When orthorhombic MgHgBeS3 in Imm2, #44 is calculated with MGGAC, the electron band mass is 0.29 m_e.